Simulation summary

Task: estimate the HISS result for a Si dangling bond backed by two Si and one Ge near the SiO2/Si0.75Ge0.25(110) interface, with the Si0.75Ge0.25 strained to Si (0.8 Å into the Si0.75Ge0.25 from interface 2, total charge 0, reaction: Si• + H2O → Si-OH + H) (remark: one path at one site in one model; the bonds that change differ from those named; the released atom ends up bonded, not free; an end point may not be fully relaxed; not checked against measurements).
Answer: transition-state energy relative to the isolated neutral dangling bond and gas-phase H2O 1.29 eV and final-state energy relative to the isolated neutral dangling bond and gas-phase H2O 0.76 eV

Q: What does r2SCAN+rVV10 give for Si dangling bond back-bonded to two Si and one O near the HfSiO4/Si(001) interface (0.7 Å into the Si from interface 1, the upper (001) face of Si against HfSiO4, total charge 0, reaction: Si• + H2O → Si-OH + H) (remark: one path at one site in one model; the released atom ends up bonded, not free; more than one step, with one saddle converged; not checked against measurements)?
A: The transition-state energy relative to the isolated neutral dangling bond and gas-phase H2O is 0.01 eV.

Task: estimate the HISS result for a Si dangling bond (backed by three O) near the interface of SiO2 on Si(110) (4.3 Å into the amorphous SiO2 from interface 2, total charge 0, reaction: Si• + H2O → Si-OH + H) (remark: one path at one site in one model; an end point may not be fully relaxed; more than one step, with one saddle converged; r2SCAN's zero-point terms may not suit the hybrids; not checked against measurements).
Answer: transition-state energy relative to the isolated neutral dangling bond and gas-phase H2O 0.38 eV

Task: estimate the DFT-r2SCAN result for a Si dangling bond (backed by one Ge, one O and one Si) near the interface of HfO2/SiO2 on Si0.5Ge0.5(001) strained to Si (0.7 Å into the Si0.5Ge0.5 from interface 1, the upper (001) face of Si0.5Ge0.5 against SiO2, total charge 0, reaction: Si• + H2O → Si-OH + H) (remark: one path at one site in one model; the released atom ends up bonded, not free; r2SCAN's zero-point terms may not suit the hybrids; not checked against measurements).
Answer: transition-state energy relative to the isolated neutral dangling bond and gas-phase H2O 0.29 eV

Q: What does r2SCAN+rVV10 give for a Ge dangling bond with mixed back-bonding (two Si, one Ge) near SiO2-covered relaxed Si0.5Ge0.5(001) (1.4 Å into the Si0.5Ge0.5 from interface 1, total charge 0, reaction: Ge• + H2O → Ge-OH + H) (remark: one path at one site in one model; the released atom ends up bonded, not free; more than one step, with one saddle converged; not checked against measurements)?
A: The transition-state energy relative to the isolated neutral dangling bond and gas-phase H2O is 1.33 eV.